First-principles data

Compound & Space group & Case & Functional & Remark & Result \\
\hline
Sb4O5Cl2 & P2_1/c, No. 14 & S(Cl) defect, site fraction 1/8 & r²SCAN+rVV10 & - & total magnetic moment per cell 1 μ_B; largest single-site spin moment (m_max) 0.386 μ_B \\
Hg2Zn3S3Se2 & R3m, No. 160 & neutral Zn(i) defect, 40-atom host supercell & r2SCAN & - & total magnetic moment per cell 0.000 μ_B; largest single-site spin moment (m_max) 0.000 μ_B \\
Y2Sc3AlN6 & C2, No. 5 & neutral V(Al) defect, 48-atom host supercell & PBEsol & doubtful: the moment doesn't fit the electron count, so bands are partly filled on this k-mesh & total magnetic moment per cell 0.826 μ_B; largest single-site spin moment (m_max) 0.165 μ_B \\
Cs2Zn3S4 & Ibam & Ga substituting for Zn (site 2 of 2), 1 in 12 & optPBE-vdW & - & total magnetic moment per cell 0.999 μ_B; largest single-site spin moment (m_max) 0.267 μ_B \\
Y3ScIn4N8 & Cm, No. 8 & Cd(In) defect (site 3 of 4), site fraction 1/8 & PBEsol & doubtful: the moment doesn't fit the electron count, so bands are partly filled on this k-mesh & total magnetic moment per cell 0.872 μ_B; largest single-site spin moment (m_max) 0.110 μ_B \\
VTaO4 & I41md & Zr substituting for Ta, 1 in 6 & r²SCAN+rVV10 & - & total magnetic moment per cell 11 μ_B; largest single-site spin moment (m_max) 1.626 μ_B \\
Ni2Mo3O8 & P6_3mc, No. 186 & Sb(Ni) defect (6-fold site), site fraction 1/4 & r2SCAN & - & total magnetic moment per cell 5 μ_B \\
Mg3Cd2HgS6 & P3m1 & Au substituting for Hg, 1 in 4 & r²SCAN+D4 & doubtful: the moment doesn't fit the electron count, so bands are partly filled on this k-mesh & total magnetic moment per cell 0.556 μ_B; largest single-site spin moment (m_max) 0.144 μ_B \\
RbFeO6I & P312, No. 149 & neutral O(i) defect, 27-atom host supercell & PBEsol & - & total magnetic moment per cell 8 μ_B; largest single-site spin moment (m_max) 1.701 μ_B \\
anticotunnite Li2O & - & Si(Li) defect (4-fold site), site fraction 1/32 & LDA & - & total magnetic moment per cell 1 μ_B; largest single-site spin moment (m_max) 0.172 μ_B \\
HfNbMn2 & P4/mmm, No. 123 & Zr(Nb) defect, site fraction 1/8 & r2SCAN & doubtful & total magnetic moment per cell 5.066 μ_B \\
γ-InSe & R3m & Cr substituting for Se (site 2 of 2), 1 in 14 & LDA & doubtful: the run may have ended in a false, metastable or unconverged electronic or spin state & total magnetic moment per cell 0.000 μ_B; largest single-site spin moment (m_max) 0.000 μ_B \\
K2NiF4-type Ca2SiO4 & - & Bi(Ca) defect, site fraction 1/18 & r2SCAN & - & total magnetic moment per cell 1 μ_B \\
Ag3SI & R3, No. 146 & Te(I) defect, site fraction 1/9 & LDA & doubtful & total magnetic moment per cell 0.481 μ_B; largest single-site spin moment (m_max) 0.127 μ_B \\
M'-YTaO4 & P2/c & Ir substituting for Ta, 1 in 4 & LDA & - & total magnetic moment per cell 2 μ_B; largest single-site spin moment (m_max) 1.019 μ_B \\
Be4CdZn3Te8 & P3m1, No. 156 & neutral V(Be) defect (site 2 of 4), 48-atom host supercell & r2SCAN & doubtful: the moment doesn't fit the electron count, so bands are partly filled on this k-mesh & total magnetic moment per cell 1.114 μ_B; largest single-site spin moment (m_max) 0.157 μ_B \\
LaSF & P4/nmm, No. 129 & N(S) defect, site fraction 1/8 & PBEsol & - & total magnetic moment per cell 1 μ_B; largest single-site spin moment (m_max) 0.817 μ_B \\
ScSnF5 & C2/c, No. 15 & neutral V(F) defect (next to 1 Sc and 1 Sn), 28-atom host supercell & r2SCAN & - & total magnetic moment per cell 1 μ_B; largest single-site spin moment (m_max) 0.302 μ_B \\
ilmenite NiTiO3 & - & Zr(Ni) defect, site fraction 1/8 & r2SCAN & not the ground state & total magnetic moment per cell 12 μ_B; largest single-site spin moment (m_max) 1.607 μ_B \\
ZrTi4N2 & R-3m & Fe substituting for Ti (site 2 of 2), 1 in 16 & HSE06 & - & total magnetic moment per cell 2.565 μ_B; largest single-site spin moment (m_max) 3.280 μ_B \\
Ag2CrGaO4 & C2/m, No. 12 & neutral V(O) defect (next to 1 Ag and 3 Ga), 32-atom host supercell & GAM & - & total magnetic moment per cell 0.001 μ_B; largest single-site spin moment (m_max) 2.924 μ_B \\
MgZn3SSe3 & Cm, No. 8 & Sb(Mg) defect, site fraction 1/4 & r²SCAN+rVV10 & doubtful: the moment doesn't fit the electron count, so bands are partly filled on this k-mesh & total magnetic moment per cell 0.778 μ_B; largest single-site spin moment (m_max) 0.263 μ_B \\
VAl2Cl8 & C2/c & neutral V interstitial, 44-atom cell & BEEF-vdW & - & total magnetic moment per cell 11 μ_B; largest single-site spin moment (m_max) 2.644 μ_B \\
TiPt4Se5Te5 & P3m1, No. 156 & neutral V(Te) defect (site 3 of 5), 45-atom host supercell & rVV10 & doubtful & total magnetic moment per cell 0.504 μ_B \\